Calculated properties

r²SCAN+rVV10 run on MgMoPoO₆ (P2₁2₁2) finished: hole density-of-states effective mass = 5.1 m0, effective valence band density of states (300 K) = 2.9e+20 cm⁻³, energy separation between the two highest valence bands = 0.09 eV
r²SCAN+rVV10 run on Sr₆Sn₂NSe (Fm-3m) finished: Sr 4d projected DOS at the Fermi level (states/eV per Sr atom) = 0.39, Sn 5s projected DOS at the Fermi level (states/eV per Sn atom) = 0.006, Sn 5p projected DOS at the Fermi level (states/eV per Sn atom) = 1.77, N 2p projected DOS at the Fermi level (states/eV per N atom) = 0.040, Se 4p projected DOS at the Fermi level (states/eV per Se atom) = 0.041
r²SCAN+U run on CaMg₆MnO₈ (P4/mmm) finished: net magnetization = 0.00 μB/atom
r2SCAN run on TlVO(SO₄)₂ (P2₁2₁2₁) finished: ratio of bulk to shear moduli (K/G) = 1.80, speed of sound (longitudinal) = 3.63 km s⁻¹, S-wave velocity VS = 2.05 km s⁻¹, Debye velocity = 2.28 km s⁻¹, characteristic Debye temperature Θ = 280 K, κph,min = 0.73 W/m-K